First-principles data

Crystal	Symmetry	Case	Theory	Result
CaSi	-	thin (001)-oriented layer, thickness ≈ 10 Å, Ba substituted for the outermost Ca	GGA-PBEsol	mean nearest-neighbor separation 2.731 angstrom; thickness t measured between outermost atomic centres 8.958 angstrom; minimum distance d$_{min}$ from a substitution site to any atom in the rest of the slab 3.197 angstrom
(100)-oriented BAlN$_{2}$ surface	Pmn2$_{1}$, #31	12.7 Å thin film	GGA-PBEsol	mean nearest-neighbor separation 1.620 angstrom; distance between the top and bottom atomic planes of the slab 11.67 angstrom; shortest nearest-neighbor distance 1.429 angstrom
(010)-oriented TiTaAl$_{4}$ surface	Amm2, #38	3.9 Å thin film	LDA	mean nearest-neighbor separation 2.707 angstrom; distance between the top and bottom atomic planes of the slab 2.094 angstrom; shortest nearest-neighbor distance 2.608 angstrom
(11$\bar{2}$0)-oriented KGdOSe surface	R3m, #160	7.7 Å thin film	GGA-PBE	mean nearest-neighbor separation 2.454 angstrom; distance between the top and bottom atomic planes of the slab 8.123 angstrom; shortest nearest-neighbor distance 2.158 angstrom
(11$\bar{2}$0)-oriented rhombohedral GeTe surface	-	8.5 Å thin film	GGA-PBE	mean nearest-neighbor separation 2.809 angstrom; distance between the top and bottom atomic planes of the slab 6.536 angstrom; shortest nearest-neighbor distance 2.806 angstrom
NbWMoSi6	Fmm2	(100) surface, 4.6 Å film	GGA-PBEsol	mean nearest-neighbor separation 2.516 angstrom; distance between the top and bottom atomic planes of the slab 2.677 angstrom; shortest nearest-neighbor distance 2.475 angstrom
(010)-oriented Pd$_{2}$GeSi surface	Pmc2$_{1}$, #26	18.8 Å thin film	GGA-PBE	mean nearest-neighbor separation 2.471 angstrom; distance between the top and bottom atomic planes of the slab 17.59 angstrom; shortest nearest-neighbor distance 2.379 angstrom
(010)-oriented SrPb surface	Cmcm, #63	12.4 Å thin film	GGA-PBE	mean nearest-neighbor separation 3.345 angstrom; distance between the top and bottom atomic planes of the slab 9.265 angstrom; shortest nearest-neighbor distance 3.184 angstrom
(10$\bar{1}$0)-oriented delafossite InCuO$_{2}$ surface	-	4.8 Å thin film	GGA-PBE	mean nearest-neighbor separation 1.897 angstrom; distance between the top and bottom atomic planes of the slab 4.290 angstrom; shortest nearest-neighbor distance 1.739 angstrom
(10$\bar{1}$0)-oriented hcp Tc surface	-	11.8 Å thin film	GGA-PBEsol	mean nearest-neighbor separation 2.648 angstrom; distance between the top and bottom atomic planes of the slab 9.977 angstrom; shortest nearest-neighbor distance 2.611 angstrom
Nb$_{2}$S$_{3}$Te	Pmn2$_{1}$, #31	atomically thin sheet, 4 ML	PBE+D3(BJ)	mean nearest-neighbor separation 2.513 angstrom; thickness t measured between outermost atomic centres 22.82 angstrom; average interlayer spacing 6.394 angstrom
GaSe	P$\bar{6}$m2, #187	atomically thin sheet, 4 ML	PBE+D3(BJ)	mean nearest-neighbor separation 2.461 angstrom; thickness t measured between outermost atomic centres 28.61 angstrom; average interlayer spacing 7.935 angstrom
(100)-oriented Na$_{3}$WMo$_{2}$O$_{6}$ surface	C2/m, #12	5.1 Å thin film	GGA-PBE	mean nearest-neighbor separation 2.056 angstrom; distance between the top and bottom atomic planes of the slab 4.204 angstrom; shortest nearest-neighbor distance 1.819 angstrom
Li2Si	R-3m	(11-20) surface, 8.6 Å film	GGA-PBEsol	mean nearest-neighbor separation 2.469 angstrom; distance between the top and bottom atomic planes of the slab 6.393 angstrom; shortest nearest-neighbor distance 2.234 angstrom
(001)-oriented MnS$_{2}$ surface	Fd$\bar{3}$m, #227	7.0 Å thin film	GGA-PBEsol	mean nearest-neighbor separation 2.229 angstrom; distance between the top and bottom atomic planes of the slab 4.612 angstrom; shortest nearest-neighbor distance 2.182 angstrom
(100)-oriented In$_{3}$PAs$_{2}$ surface	Imm2, #44	8.5 Å thin film	GGA-PBEsol	mean nearest-neighbor separation 2.557 angstrom; distance between the top and bottom atomic planes of the slab 7.011 angstrom; shortest nearest-neighbor distance 2.517 angstrom
CsI	Fm-3m	(001) surface, 7.8 Å film	r²SCAN	mean nearest-neighbor separation 3.833 angstrom; distance between the top and bottom atomic planes of the slab 3.859 angstrom; shortest nearest-neighbor distance 3.833 angstrom
Mo4Re	C2/m	(100) surface, 6.4 Å film	GGA-PBEsol	mean nearest-neighbor separation 2.576 angstrom; distance between the top and bottom atomic planes of the slab 4.793 angstrom; shortest nearest-neighbor distance 2.536 angstrom
PdNiGeSi	-	thin (100)-oriented layer, roughly 8 angstroms thick, using the ordered phase's crystallographic axes, outermost germanium atoms replaced by tantalum	GGA-PBE	mean nearest-neighbor separation 2.384 angstrom; thickness t measured between outermost atomic centres 6.926 angstrom; minimum distance d$_{min}$ from a substitution site to any atom in the rest of the slab 2.506 angstrom
Hg2ZnTe3	Imm2	(010) surface, 20.6 Å film	GGA-PBE	mean nearest-neighbor separation 2.739 angstrom; distance between the top and bottom atomic planes of the slab 18.54 angstrom; shortest nearest-neighbor distance 2.651 angstrom
Ga4TeSe3	Cm	sheet, 1 layer	r²SCAN+D3(BJ)	mean nearest-neighbor separation 2.469 angstrom; thickness t measured between outermost atomic centres 4.935 angstrom; lattice parameter a 3.839 angstrom; b 6.623 angstrom
(010)-oriented Fe$_{3}$CoPdNi surface	Amm2, #38	5.5 Å thin film	GGA-PBEsol	mean nearest-neighbor separation 2.453 angstrom; distance between the top and bottom atomic planes of the slab 3.825 angstrom; shortest nearest-neighbor distance 2.376 angstrom
D023 ZrAl3	I4/mmm	(100) surface, 4.0 Å film	GGA-PBEsol	mean nearest-neighbor separation 2.719 angstrom; distance between the top and bottom atomic planes of the slab 2.979 angstrom; shortest nearest-neighbor distance 2.597 angstrom
TaN	P-62m	(10-10) surface, 6.0 Å film	GGA-PBE	mean nearest-neighbor separation 1.984 angstrom; distance between the top and bottom atomic planes of the slab 4.566 angstrom; shortest nearest-neighbor distance 1.925 angstrom
(110)-oriented LiRuIn$_{2}$ surface	Fm$\bar{3}$m, #225	9.1 Å thin film	GGA-PBEsol	mean nearest-neighbor separation 2.736 angstrom; distance between the top and bottom atomic planes of the slab 7.013 angstrom; shortest nearest-neighbor distance 2.676 angstrom
(11$\bar{2}$0)-oriented Al$_{3}$N$_{2}$As surface	P3m1, #156	4.9 Å thin film	GGA-PBEsol	mean nearest-neighbor separation 1.952 angstrom; distance between the top and bottom atomic planes of the slab 4.636 angstrom; shortest nearest-neighbor distance 1.819 angstrom
(0001)-oriented ilmenite-type MgSnO$_{3}$ surface	R$\bar{3}$, #148	14.1 Å thin film	GGA-PBEsol	mean nearest-neighbor separation 2.012 angstrom; distance between the top and bottom atomic planes of the slab 12.29 angstrom; shortest nearest-neighbor distance 1.901 angstrom
(100)-oriented Ru$_{2}$CSi surface	P2$_{1}$, #4	13.2 Å thin film	GGA-PBEsol	mean nearest-neighbor separation 2.078 angstrom; distance between the top and bottom atomic planes of the slab 11.83 angstrom; shortest nearest-neighbor distance 1.915 angstrom
(10$\bar{1}$0)-oriented anti-NiAs-type NbN surface	-	5.0 Å thin film	r²SCAN	mean nearest-neighbor separation 2.127 angstrom; distance between the top and bottom atomic planes of the slab 3.823 angstrom; shortest nearest-neighbor distance 2.118 angstrom
(10$\bar{1}$0)-oriented La$_{2}$Sn surface	P6$_{3}$/mmc, #194	9.8 Å thin film	GGA-PBE	mean nearest-neighbor separation 3.182 angstrom; distance between the top and bottom atomic planes of the slab 8.011 angstrom; shortest nearest-neighbor distance 3.155 angstrom
GaAl4As3Sb2	R3m	(11-20) surface, 8.3 Å film	r²SCAN	mean nearest-neighbor separation 2.482 angstrom; distance between the top and bottom atomic planes of the slab 7.244 angstrom; shortest nearest-neighbor distance 2.422 angstrom
(11$\bar{2}$0)-oriented CdZn$_{2}$O$_{3}$ surface	P3m1, #156	10.1 Å thin film	GGA-PBE	mean nearest-neighbor separation 1.988 angstrom; distance between the top and bottom atomic planes of the slab 9.078 angstrom; shortest nearest-neighbor distance 1.870 angstrom